Computed values

crystal	system	functional	remark	result
Si(001)-2×1 with all other surface sites capped by H	band of the bend of GeH bonded to Ge and Si (the lower in wavenumber of 2 such; one mode per cell) at the reacting site after the step GeH3* → GeH* + H2(g) (at the two atoms of one dimer (Ge-GeH3 and Ge-H)), 2.4 nm² cell	DFT-PBEsol	not checked against measurements; the product may have lower forms; rough, from few k-points	infrared intensity (per cell, summed over both in-plane directions) 32 km/mol
NH₂/NH-terminated β-Si₃N₄(0001) (6.0 NH₂ nm⁻², 6.0 NH nm⁻²)	band of the rock of NH2 bonded to Si (5 modes per cell) at the reacting site before the step N-H* + Hf(NMe2)4 → N-Hf(NMe2)3* + HNMe2, 1.5 nm² cell	DFT-PBEsol	not checked against measurements	infrared intensity (per cell, field normal to the surface) 2.8 km/mol
hydroxylated α-Al₂O₃(0001) with a bridging OH density of 15.3 nm⁻²	band of the bend of OH bonded to two Al (the lower in wavenumber of 2 such; 5 modes per cell), 1.4 nm² cell	r²SCAN+rVV10	not checked against measurements	infrared intensity (per cell, field normal to the surface) 3.0 km/mol
α-cristobalite SiO2(101) with 4.9 single silanols per nm²	band of the rock of CH3 bonded to N (mixed with the antisymmetric deformation of CH3 bonded to N; the highest in wavenumber of 3 such; one mode per cell) at the reacting site after the step O-H* + Mo(NtBu)2(NMe2)2 → O-Mo(NtBu)2(NMe2)* + HNMe2, 1.6 nm² cell	DFT-PBEsol	not checked against measurements; the product may have lower forms	infrared intensity (per cell, field normal to the surface) 0.1 km/mol
bare Ru(0001) surface	band of the in-plane vibration of H bonded to three Ru (the higher in wavenumber of 2 such; one mode per cell) at the reacting site before the step NMe2* + H* → HNMe2 (earlier: HNMe2 dissociates at a bond to H), 1.0 nm² cell	r²SCAN+rVV10	not checked against measurements	infrared intensity (per cell, field normal to the surface) 0.1 km/mol
hydroxyl-covered monoclinic HfO₂(001) with 7.6 bridged OH groups per nm²	band of the bend of OH bonded to two Hf (the highest in wavenumber of 5 such; one mode per cell) at the reacting site after the step O-H* + HfCl4 → O-HfCl3* + HCl, 1.1 nm² cell	DFT-PBEsol	not checked against measurements; the product may have lower forms	infrared intensity (per cell, field normal to the surface) 0.1 km/mol
clean Si0.75Ge0.25(001)-2×1	band of the bend of SiH bonded to Ge and two Si (2 modes per cell) at the reacting site after the step GeH4(g) → GeH3* + H* (at the two atoms of one dimer (bare Si and bare Si)), 2.4 nm² cell	DFT-PBEsol	not checked against measurements; the product may have lower forms; rough, from few k-points	infrared intensity (per cell, summed over both in-plane directions) 540 km/mol
H-terminated Ge(100)-(2×1) (one H per dimer atom)	band of the rock of CH3 bonded to C (mixed with the skeletal bend at N bonded to two C and Hf; skeletal bend at Hf bonded to Ge and three N; the 4th highest in wavenumber of 4 such; 2 modes per cell) at the reacting site after the step Ge-H* + Hf(NEtMe)4 → Ge-Hf(NEtMe)3* + HNEtMe, 1.3 nm² cell	DFT-PBEsol	not checked against measurements; the product may have lower forms	infrared intensity (per cell, field normal to the surface) 1.5 km/mol